{"compound": "tetragonal lutetium silver gallium sulfide (LuAg2GaS4)", "space_group": "I-4, #82", "method": "HSE12s", "single-crystal elastic constant C13 [GPa]": 51.94, "single-crystal elastic constant C33 [GPa]": 75.15, "single-crystal elastic constant C44 [GPa]": 18.37, "ν (Hill average)": 0.382, "longitudinal wave velocity of the polycrystalline aggregate [km s⁻¹]": 3.879, "speed of sound (shear waves, polycrystal) [km s⁻¹]": 1.694}
{"compound": "tetragonal Cl2F2KTi", "space_group": "P4/mmm, #123", "method": "DFT (r2SCAN)", "remark": "doubtful: the run may have ended in a false, metastable or unconverged electronic or spin state", "density of electronic states g(E) within roughly 0.4 eV on either side of the Fermi level [states/eV per atom]": 0.359}